First-principles data

RuRhPdPt [P4mm] was studied in DFT (r2SCAN), where its density of states at the Fermi level equals 0.90 per eV per atom.
LaIrBr [P-3m1] was studied in r2SCAN+rVV10, where its density of states at the Fermi level equals 0.23 per eV per atom.
In3SeS3 [I-43m] was studied in DFT (r2SCAN), where its density of states at the Fermi level equals 0.27 per eV per atom.
Nb6WIn [Pm-3] was studied in DFT (r2SCAN), where its density of states at the Fermi level equals 0.63 per eV per atom.
Within r2SCAN+U, Ag4NiF7 [P-1] is found to have a density of states at the Fermi level of 0.45 per eV per atom.
Within r2SCAN+rVV10, CrTeSe [C2/m] is found to have a density of states at the Fermi level of 0.49 per eV per atom.
AcPtGeO6 [P312] was studied in DFT (r2SCAN), where its density of states at the Fermi level equals 0.25 per eV per atom.
Zr3Mn7Fe2 [R-3m] was studied in DFT (r2SCAN), where its density of states at the Fermi level equals 0.80 per eV per atom.
AgAu4Zn5 [P4/mmm] was studied in DFT (r2SCAN), where its density of states at the Fermi level equals 0.23 per eV per atom.
Within DFT (r2SCAN), V2W3Mo2 [C2/m] is found to have a density of states at the Fermi level of 0.46 per eV per atom.
Within DFT (r2SCAN), ZrZn2Ga [P4/mmm] is found to have a density of states at the Fermi level of 0.29 per eV per atom.
Within DFT (r2SCAN), Y5RhZn4 [P4/mmm] is found to have a density of states at the Fermi level of 0.76 per eV per atom.
La2Ir4AlGe3 [P-4m2] was studied in DFT (r2SCAN), where its density of states at the Fermi level equals 0.64 per eV per atom.
Within DFT (r2SCAN), Cs5Ac2F12 [C2/m] is found to have a density of states at the Fermi level of 0.64 per eV per atom.
ordered Ba0.5Ca0.5Pt [P-6m2] was studied in DFT (r2SCAN), where its density of states at the Fermi level equals 0.33 per eV per atom.
Within DFT (r2SCAN), Sr3Ni2Ge4 [C2/m] is found to have a density of states at the Fermi level of 0.38 per eV per atom.
SrPt2Sn2 [P21/m] was studied in DFT (r2SCAN), where its density of states at the Fermi level equals 0.39 per eV per atom.
Within DFT (r2SCAN), Zr2MoZn [P4/mmm] is found to have a density of states at the Fermi level of 0.91 per eV per atom.
Within DFT (r2SCAN), Y6PdSe3S2 [C2/m] is found to have a density of states at the Fermi level of 0.41 per eV per atom.
Within DFT (r2SCAN), NiRhCu14 [Amm2] is found to have a density of states at the Fermi level of 0.44 per eV per atom.
Ti4MnSb2 [I4/mcm] was studied in DFT (r2SCAN), where its density of states at the Fermi level equals 0.41 per eV per atom.
CaAu11In [C2/m] was studied in DFT (r2SCAN), where its density of states at the Fermi level equals 0.28 per eV per atom.
Within DFT (r2SCAN), Y2Au5Zn5 [Pmmm] is found to have a density of states at the Fermi level of 0.44 per eV per atom.
Ba11Cd8Bi14 [C2/m] was studied in r2SCAN+rVV10, where its density of states at the Fermi level equals 0.12 per eV per atom.
Within r2SCAN+U, Ca3YV4O12 [Pm] is found to have a density of states at the Fermi level of 0.094 per eV per atom.
Cr3Rh4Ge [I4/mmm] was studied in DFT (r2SCAN), where its density of states at the Fermi level equals 0.72 per eV per atom.
TiNb5C5 [C2/m] was studied in DFT (r2SCAN), where its density of states at the Fermi level equals 0.33 per eV per atom.
Within DFT (r2SCAN), Y4Pd12P [Im-3m] is found to have a density of states at the Fermi level of 0.20 per eV per atom.
Within DFT (r2SCAN), La2FePt3Ge4 [P-4m2] is found to have a density of states at the Fermi level of 0.44 per eV per atom.
LaY5Cu4 [P4/mmm] was studied in DFT (r2SCAN), where its density of states at the Fermi level equals 0.74 per eV per atom.
Nb2WMn [P4/mmm] was studied in DFT (r2SCAN), where its density of states at the Fermi level equals 0.61 per eV per atom.
Ni15Al4Ge [P4/mmm] was studied in DFT (r2SCAN), where its density of states at the Fermi level equals 0.57 per eV per atom.